Simulation summary

Formula & Case & Method & Remark & Defect level (+2/+1) above EV of a-In2O3 [eV] \\
\hline
Ti_In defect near the interface between amorphous HfO2 and the amorphous In2O3 beneath it & at a depth of 3.0 Å in amorphous In2O3 from interface 1 & DFT (r2SCAN) & one site in one model; a metastable level in HSE06; the glass itself may hold the carrier & 0.23 \\